Calculated properties

## baddeleyite-type HfO2, pair made of substitutional titanium on the hafnium site and substitutional sulfur on the oxygen site (TiHf–SO), charge +1, spin 1/2, on the O site with 3 Hf at a mean 2.08 Å, about C1 symmetry, nucleus: O with 3 Hf at 2.07 to 2.13 Å, 3.05 Å from the atom with the most spin
DFT-HSE06 results
remark: this charge is never the stable one
isotropic hyperfine interaction with the oxygen-17 nucleus: -6.39 MHz
electron–nuclear dipolar coupling constant T for ¹⁷O (A∥ = A_iso + 2T): -3.92 MHz
¹⁷O NQCC: 1.90 MHz
η_EFG: 0.58
integrated spin magnetization in the atom's Voronoi volume: 0.027 electrons
local s-channel spin population (PAW-sphere projection): 0.001 electrons

## monoclinic ZrO2, pair made of a vacant oxygen site and substitutional niobium on the zirconium site (VO–NbZr), charge 0, spin 1/2, on the O site with 4 Zr at a mean 2.21 Å, about C1 symmetry, nucleus: O with 1 Nb at 2.17 Å and 3 Zr at 2.19 to 2.22 Å, 2.17 Å from the atom with the most spin
PBEsol on HSE06 geometries results
isotropic hyperfine interaction with the oxygen-17 nucleus: 1.70 MHz
electron–nuclear dipolar coupling constant T for ¹⁷O (A∥ = A_iso + 2T): -2.70 MHz
¹⁷O NQCC: 1.08 MHz
integrated spin magnetization in the atom's Voronoi volume: 0.028 electrons

## alpha-Al2O3, substitutional mercury on the aluminum site (HgAl), charge +2, spin 1/2, about C1 symmetry, nucleus: O with 3 Al at 1.87 to 2.04 Å and 1 Hg at 2.18 Å, with the most spin
PBEsol on HSE06 geometries results
isotropic hyperfine interaction with the oxygen-17 nucleus: -27.2 MHz
electron–nuclear dipolar coupling constant T for ¹⁷O (A∥ = A_iso + 2T): -45.0 MHz
¹⁷O NQCC: -4.28 MHz
integrated spin magnetization in the atom's Voronoi volume: 0.271 electrons